Formula & Space group & System & Theory & Remark & Segregation energy at the site closest to the fault plane (negative = bound) [eV] \\
\hline
C & Fd-3m & In on C's site at the intrinsic stacking fault on (111), charge -1 & r2SCAN (VASP) & not checked against measurements & -1.021 \\